Crystal, Space group, Case, lab value, Theory, Result
trigonal Mg₂Ga₂Te₅, P-3m1, -, -, optB86b-vdW, theoretical density 5.07 g/cm³; energy above the lowest-energy combination of other phases 18 meV per atom
orthorhombic Y₂GaS, Cmcm, -, -, r2SCAN meta-GGA, theoretical density 5.16 g/cm³; energy above the lowest-energy combination of other phases 4 meV per atom; E_coh per atom 5.05 eV per atom; DOS(E_F) 0.39 per eV per atom
hexagonal Y₃GaN₂, P6₃/mmc, -, -, r2SCAN meta-GGA, theoretical density 5.59 g/cm³; energy above the lowest-energy combination of other phases 117 meV per atom; E_coh per atom 5.57 eV per atom; DOS(E_F) 0.33 per eV per atom
Hf4Al4C7, P-3m1, -, -, r2SCAN meta-GGA, theoretical density 8.37 g/cm³; energy above the lowest-energy combination of other phases 20 meV per atom; E_coh per atom 6.89 eV per atom; DOS(E_F) 0.13 per eV per atom
chalcopyrite MgSnAs₂, -, -, -, r2SCAN+rVV10, theoretical density 4.45 g/cm³; energy above the lowest-energy combination of other phases -23 meV per atom; E_coh per atom 3.24 eV per atom
rock salt lanthanum antimonide, -, spin-unpolarized, LaSb (Fm-3m): cohesive energy 913 kJ/mol (heats of formation), r2SCAN+rVV10, theoretical density 6.20 g/cm³; E_coh per atom 5.01 eV per atom; DOS(E_F) 0.071 per eV per atom
orthorhombic Ga₂SnO₄, Ama2, -, -, r2SCAN meta-GGA, theoretical density 5.12 g/cm³; energy above the lowest-energy combination of other phases 69 meV per atom; E_coh per atom 4.72 eV per atom
monoclinic AlTaO₄ (aluminum tantalate), C2/m, -, "AlTaO4 (alumotantite, Pbcn): density 7.47 g/cm³", r2SCAN meta-GGA, theoretical density 6.41 g/cm³; energy above the lowest-energy combination of other phases 7 meV per atom; E_coh per atom 7.02 eV per atom